Calculated properties

The Shockley partial with its Burgers vector at 30° to the dislocation line in InP [F-43m] (Burgers vector 1/6⟨112⟩, line along ⟨110⟩, glide plane (111), core structure: glide set, unreconstructed, dipole array with cores 20 Å apart) was studied in r²SCAN (remark: not checked against measurements; the cell has little or no gap, so it may not be converged), where its minimum bond angle at the In core equals 94 ° and its maximum bond angle at the In core equals 126 °.
The Frank–Shockley partial in GaN [P63mc] (Burgers vector 1/6⟨2-203⟩, line along ⟨11-20⟩, fault plane (0001), core structure: 5/7 ring, with every atom fourfold, dipole array with cores 16 Å apart) was studied in r²SCAN (remark: not checked against measurements), where its minimum bond angle at the Ga core equals 85 °, its maximum bond angle at the Ga core equals 132 °, its minimum relative change in atomic Voronoi volume at the Ga core, relative to bulk equals -7.6 % and its upper limit of the per-atom Voronoi volume change with respect to the perfect crystal, Ga core equals 21.1 %.
Within r²SCAN, the Shockley partial with its Burgers vector at 90° to the dislocation line in Ge [Fd-3m] (Burgers vector 1/6⟨112⟩, line along ⟨110⟩, glide plane (111), core structure: glide set, with the double-period reconstruction, dipole array with cores 20 Å apart) (remark: not checked against measurements) is found to have a lower end of the bond-angle range in the core region of 94 °, a largest bond angle in the core of 134 °, a (ΔV/V<sub>bulk</sub>)_min of the atomic Voronoi cells at the core of -5.8 % and a maximum change in atomic Voronoi volume relative to bulk at the dislocation core of 7.2 %.
Within r²SCAN, the full 60° dislocation in BN [F-43m] (1/2⟨110⟩(111) slip system, line along ⟨110⟩, most stable core structure found, dipole array with a core–core distance of 12 Å) (remark: not checked against measurements) is found to have a minimum bond angle at the N core of 94 °, a maximum bond angle at the N core of 135 °, a minimum relative change in atomic Voronoi volume at the N core, relative to bulk of -10.4 % and an upper limit of the per-atom Voronoi volume change with respect to the perfect crystal, N core of 17.5 %.
The Shockley partial with its Burgers vector at 30° to the dislocation line in SiC [F-43m] (Burgers vector 1/6⟨112⟩, line along ⟨110⟩, glide plane (111), core structure: glide set, with its core atoms paired along the line, dipole array with cores 15 Å apart) was studied in r²SCAN (remark: not checked against measurements), where its minimum bond angle at the Si core equals 91 °, its maximum bond angle at the Si core equals 124 °, its minimum relative change in atomic Voronoi volume at the Si core, relative to bulk equals -4.6 % and its upper limit of the per-atom Voronoi volume change with respect to the perfect crystal, Si core equals 11.9 %.
Within r²SCAN, the 30° Shockley partial in CdTe [F-43m] (Burgers vector 1/6⟨112⟩, line along ⟨110⟩, glide plane (111), core structure: glide set, unreconstructed, dipole array with cores 22 Å apart) (remark: not checked against measurements) is found to have a minimum bond angle at the Cd core of 93 °, a maximum bond angle at the Cd core of 125 °, a minimum relative change in atomic Voronoi volume at the Cd core, relative to bulk of -2.0 % and an upper limit of the per-atom Voronoi volume change with respect to the perfect crystal, Cd core of 15.5 %.
The Shockley partial with its Burgers vector at 90° to the dislocation line in ZnSe [F-43m] (Burgers vector 1/6⟨112⟩, line along ⟨110⟩, glide plane (111), core structure: glide set, unreconstructed, dipole array with cores 19 Å apart) was studied in r²SCAN (remark: not checked against measurements), where its minimum bond angle at the Se core equals 98 °, its maximum bond angle at the Se core equals 120 °, its minimum relative change in atomic Voronoi volume at the Se core, relative to bulk equals -3.2 % and its upper limit of the per-atom Voronoi volume change with respect to the perfect crystal, Se core equals 7.2 %.
Within r²SCAN, the negative Frank partial dislocation in BAs [F-43m] (Burgers vector 1/3⟨111⟩, line along ⟨110⟩, fault plane (111), core structure: 5/7 ring, with every atom fourfold, dipole array with cores 14 Å apart) (remark: not checked against measurements; the cell has little or no gap, so it may not be converged) is found to have a minimum bond angle at the B core of 85 ° and a maximum bond angle at the B core of 139 °.
Within r²SCAN, the screw-oriented perfect dislocation in GaSb [F-43m] (slip vector 1/2⟨110⟩, dislocation line ∥ ⟨110⟩, minimum-energy core of those found, 21 Å between the two cores of the dipole) (remark: not checked against measurements) is found to have a lower end of the bond-angle range in the core region of 86 °, a largest bond angle in the core of 130 °, a (ΔV/V<sub>bulk</sub>)_min of the atomic Voronoi cells at the core of -7.2 % and a maximum change in atomic Voronoi volume relative to bulk at the dislocation core of 9.9 %.
Within r²SCAN, the screw-oriented perfect dislocation in ZnTe [F-43m] (Burgers vector 1/2⟨110⟩, line along ⟨110⟩, core structure: shuffle set, in the middle of a six-membered ring, dipole array with cores 21 Å apart) (remark: not checked against measurements) is found to have a lower end of the bond-angle range in the core region of 90 °, a largest bond angle in the core of 132 °, a (ΔV/V<sub>bulk</sub>)_min of the atomic Voronoi cells at the core of -2.3 % and a maximum change in atomic Voronoi volume relative to bulk at the dislocation core of 1.6 %.
The full 60° dislocation in ZnS [F-43m] (Burgers vector 1/2⟨110⟩, line along ⟨110⟩, glide plane (111), core structure: glide set, with a 5/7 ring and a single period, dipole array with cores 19 Å apart) was studied in r²SCAN (remark: not checked against measurements), where its minimum bond angle at the S core equals 88 °, its maximum bond angle at the S core equals 134 °, its minimum relative change in atomic Voronoi volume at the S core, relative to bulk equals -7.1 % and its upper limit of the per-atom Voronoi volume change with respect to the perfect crystal, S core equals 10.5 %.
Within r²SCAN, the full 60° dislocation in AlSb [F-43m] (Burgers vector 1/2⟨110⟩, line along ⟨110⟩, glide plane (111), core structure: glide set, with a 5/7 ring and a single period, dipole array with cores 21 Å apart) (remark: not checked against measurements) is found to have a minimum bond angle at the Sb core of 81 °, a maximum bond angle at the Sb core of 136 °, a minimum relative change in atomic Voronoi volume at the Sb core, relative to bulk of -7.1 % and an upper limit of the per-atom Voronoi volume change with respect to the perfect crystal, Sb core of 10.9 %.